Sr3WSe6 (C2/m) | r²SCAN | mass per unit volume: 5.209 g/cm3 | average nearest-neighbour interatomic distance: 2.687 Å | cell parameter a: 12.43 Å | b-axis length: 7.382 Å | lattice parameter c: 7.566 Å | lattice parameter β (conventional cell): 122.3 deg
Ag4NiMgSi2S8 (Amm2, No. 38) | r²SCAN | mass per unit volume: 4.128 g/cm3 | average nearest-neighbour interatomic distance: 2.257 Å | cell parameter a: 7.659 Å | b-axis length: 7.428 Å | lattice parameter c: 11.70 Å | average Ni-site bond length (4 nearest neighbors): 2.310 Å